Simulation summary

Crystal & Space group & Case & Method & Result \\
\hline
trigonal Ca$_2$TeCl$_2$ & P$\bar{3}$m1, no. 164 & - & r2SCAN+rVV10 & LTC in the direction of easiest heat flow at 300 K from the phonon Boltzmann equation at the r2SCAN level 2.25 W/(m K) \\
triclinic Na$_4$PbO$_4$ & P$\bar{1}$, no. 2 & - & r2SCAN meta-GGA & LTC in the direction of easiest heat flow at 300 K from the phonon Boltzmann equation at the r2SCAN level 2.78 W/(m K) \\
orthorhombic ZnAlPSe & Pca2$_1$, no. 29 & temperature: 300 & r2SCAN+rVV10 & LTC in the direction of easiest heat flow at 300 K from the phonon Boltzmann equation at the r2SCAN level 16.30 W/(m K); isotope-pure κ$_{ph}$ at T = 300 K, averaged over directions (BTE, r2SCAN) 14.16 W/(m K); Γ$_{4ph}$/Γ$_{total}$ of heat-carrying phonons at 300 K (r2SCAN, BTE) 9.0 %; Λ$_{50}$ at 300 K (phonon BTE, r2SCAN) 220.7 nm; lattice contribution to the thermal conductivity along a at 300 K (Boltzmann transport, r2SCAN functional) 12.75 W/(m K); lattice contribution to the thermal conductivity along b at 300 K (Boltzmann transport, r2SCAN meta-GGA) 12.01 W/(m K) \\
rhombohedral BaHgO$_2$ & R$\bar{3}$m, no. 166 & - & r2SCAN meta-GGA & LTC in the direction of easiest heat flow at 300 K from the phonon Boltzmann equation at the r2SCAN level 9.87 W/(m K); r2SCAN gain in phonon thermal conductivity at 300 K with all elements monoisotopic 0.5 % \\
monoclinic Cu$_2$TiSe$_3$ & C2/m, no. 12 & - & r2SCAN meta-GGA & LTC in the direction of easiest heat flow at 300 K from the phonon Boltzmann equation at the r2SCAN level 2.87 W/(m K) \\
cubic Hg$_3$ZnS$_4$ & P$\bar{4}$3m, no. 215 & - & r2SCAN+rVV10 & LTC in the direction of easiest heat flow at 300 K from the phonon Boltzmann equation at the r2SCAN level 0.56 W/(m K) \\
orthorhombic MgCd$_3$Te$_4$ & Amm2, no. 38 & - & r2SCAN+rVV10 & LTC in the direction of easiest heat flow at 300 K from the phonon Boltzmann equation at the r2SCAN level 4.15 W/(m K) \\
trigonal CaSnTeO$_6$ & P312, no. 149 & - & r2SCAN meta-GGA & LTC in the direction of easiest heat flow at 300 K from the phonon Boltzmann equation at the r2SCAN level 12.55 W/(m K) \\
tetragonal NaDyO$_2$ & I4$_1$/amd, no. 141 & temperature: 300 & r2SCAN meta-GGA & LTC in the direction of easiest heat flow at 300 K from the phonon Boltzmann equation at the r2SCAN level 7.05 W/(m K); isotope-pure κ$_{ph}$ at T = 300 K, averaged over directions (BTE, r2SCAN) 6.64 W/(m K); four-phonon contribution to the total scattering rate of heat-carrying phonons at 300 K (r2SCAN) 25.2 %; Λ$_{50}$ at 300 K (phonon BTE, r2SCAN) 87.3 nm; lattice contribution to the thermal conductivity along a at 300 K (Boltzmann transport, r2SCAN functional) 7.05 W/(m K); lattice contribution to the thermal conductivity along b at 300 K (Boltzmann transport, r2SCAN meta-GGA) 7.05 W/(m K) \\
orthorhombic Y$_2$TeSe$_2$ & Immm, no. 71 & - & r2SCAN meta-GGA & LTC in the direction of easiest heat flow at 300 K from the phonon Boltzmann equation at the r2SCAN level 6.22 W/(m K) \\
orthorhombic Mg$_4$Te$_3$S & Pmm2, no. 25 & - & r2SCAN+rVV10 & LTC in the direction of easiest heat flow at 300 K from the phonon Boltzmann equation at the r2SCAN level 9.53 W/(m K); isotope effect P = κ$_{pure}$/κ$_{nat}$ − 1 on the lattice thermal conductivity at 300 K in vdW-corrected r2SCAN 4.5 % \\
GaAl4Sb5 & R3m & temperature: 300 & r2SCAN meta-GGA & LTC in the direction of easiest heat flow at 300 K from the phonon Boltzmann equation at the r2SCAN level 42.87 W/(m K); isotope-pure κ$_{ph}$ at T = 300 K, averaged over directions (BTE, r2SCAN) 39.19 W/(m K); Γ$_{4ph}$/Γ$_{total}$ of heat-carrying phonons at 300 K (r2SCAN, BTE) 17.3 %; Λ$_{50}$ at 300 K (phonon BTE, r2SCAN) 404.5 nm; lattice contribution to the thermal conductivity along a at 300 K (Boltzmann transport, r2SCAN functional) 42.87 W/(m K); lattice contribution to the thermal conductivity along b at 300 K (Boltzmann transport, r2SCAN meta-GGA) 42.87 W/(m K) \\
α-ZnP$_2$O$_6$ & C2/c, no. 15 & - & r2SCAN meta-GGA & LTC in the direction of easiest heat flow at 300 K from the phonon Boltzmann equation at the r2SCAN level 7.78 W/(m K); r2SCAN gain in phonon thermal conductivity at 300 K with all elements monoisotopic 0.44 % \\
triclinic Ca$_2$V$_2$O$_7$ & P$\bar{1}$, no. 2 & - & r2SCAN meta-GGA & LTC in the direction of easiest heat flow at 300 K from the phonon Boltzmann equation at the r2SCAN level 1.66 W/(m K) \\
orthorhombic Ca$_2$PF & Pmmn, no. 59 & - & r2SCAN meta-GGA & LTC in the direction of easiest heat flow at 300 K from the phonon Boltzmann equation at the r2SCAN level 8.08 W/(m K); r2SCAN gain in phonon thermal conductivity at 300 K with all elements monoisotopic 1.26 % \\
tetragonal CdZnSn$_2$As$_4$ & I$\bar{4}$, no. 82 & - & r2SCAN+rVV10 & LTC in the direction of easiest heat flow at 300 K from the phonon Boltzmann equation at the r2SCAN level 10.17 W/(m K); isotope effect P = κ$_{pure}$/κ$_{nat}$ − 1 on the lattice thermal conductivity at 300 K in vdW-corrected r2SCAN 1.55 % \\
orthorhombic IrSbS & Pca2$_1$, no. 29 & - & r2SCAN meta-GGA & LTC in the direction of easiest heat flow at 300 K from the phonon Boltzmann equation at the r2SCAN level 22.55 W/(m K) \\
monoclinic Mg$_2$ZnTe$_3$ & Cc, no. 9 & - & r2SCAN meta-GGA & LTC in the direction of easiest heat flow at 300 K from the phonon Boltzmann equation at the r2SCAN level 11.39 W/(m K); fraction of bulk lattice thermal conductivity retained at a grain size of 50 nm at 300 K (r2SCAN) 29.1 % \\
wurtzite MgSe & P6$_3$mc, no. 186 & - & r2SCAN+rVV10 & LTC in the direction of easiest heat flow at 300 K from the phonon Boltzmann equation at the r2SCAN level 25.89 W/(m K) \\
Zn2TeS & Cm & - & r2SCAN+rVV10 & LTC in the direction of easiest heat flow at 300 K from the phonon Boltzmann equation at the r2SCAN level 12.46 W/(m K) \\
rhombohedral MgHgTe$_2$ & R3m, no. 160 & - & r2SCAN meta-GGA & LTC in the direction of easiest heat flow at 300 K from the phonon Boltzmann equation at the r2SCAN level 2.04 W/(m K) \\
cubic ZrOS & - & - & r2SCAN+rVV10 & LTC in the direction of easiest heat flow at 300 K from the phonon Boltzmann equation at the r2SCAN level 9.58 W/(m K) \\
orthorhombic Sc$_2$TiO$_5$ & Cmc2$_1$, no. 36 & - & r2SCAN meta-GGA & LTC in the direction of easiest heat flow at 300 K from the phonon Boltzmann equation at the r2SCAN level 9.60 W/(m K) \\
tetragonal LaTeCl & P4/nmm, no. 129 & - & r2SCAN+rVV10 & LTC in the direction of easiest heat flow at 300 K from the phonon Boltzmann equation at the r2SCAN level 4.59 W/(m K) \\
monoclinic Zn$_3$TeS$_2$ & Cc, no. 9 & - & r2SCAN meta-GGA & LTC in the direction of easiest heat flow at 300 K from the phonon Boltzmann equation at the r2SCAN level 14.71 W/(m K) \\
orthorhombic CaSc$_2$S$_4$ & Pnma, no. 62 & - & r2SCAN meta-GGA & LTC in the direction of easiest heat flow at 300 K from the phonon Boltzmann equation at the r2SCAN level 5.36 W/(m K); r2SCAN gain in phonon thermal conductivity at 300 K with all elements monoisotopic 0.94 % \\
rhombohedral Sc$_4$Zr$_3$O$_{12}$ & R3, no. 146 & temperature: 300 & r2SCAN meta-GGA & LTC in the direction of easiest heat flow at 300 K from the phonon Boltzmann equation at the r2SCAN level 4.22 W/(m K); isotope-pure κ$_{ph}$ at T = 300 K, averaged over directions (BTE, r2SCAN) 3.72 W/(m K); Γ$_{4ph}$/Γ$_{total}$ of heat-carrying phonons at 300 K (r2SCAN, BTE) 12.9 %; Λ$_{50}$ at 300 K (phonon BTE, r2SCAN) 41.4 nm; lattice contribution to the thermal conductivity along a at 300 K (Boltzmann transport, r2SCAN functional) 3.46 W/(m K); lattice contribution to the thermal conductivity along b at 300 K (Boltzmann transport, r2SCAN meta-GGA) 3.46 W/(m K) \\
ilmenite-type NaNbO$_3$ & - & - & r2SCAN meta-GGA & LTC in the direction of easiest heat flow at 300 K from the phonon Boltzmann equation at the r2SCAN level 6.12 W/(m K) \\
orthorhombic Sr(N$_3$)$_2$ & Fddd, no. 70 & - & r2SCAN meta-GGA & LTC in the direction of easiest heat flow at 300 K from the phonon Boltzmann equation at the r2SCAN level 1.88 W/(m K) \\
Sr2PbO4 & Pbam & - & r2SCAN meta-GGA & LTC in the direction of easiest heat flow at 300 K from the phonon Boltzmann equation at the r2SCAN level 8.86 W/(m K) \\
tetragonal MgCdS$_2$ & P$\bar{4}$m2, no. 115 & - & r2SCAN meta-GGA & LTC in the direction of easiest heat flow at 300 K from the phonon Boltzmann equation at the r2SCAN level 13.06 W/(m K) \\
wurtzite CdTe & - & - & r2SCAN+rVV10 & LTC in the direction of easiest heat flow at 300 K from the phonon Boltzmann equation at the r2SCAN level 4.10 W/(m K) \\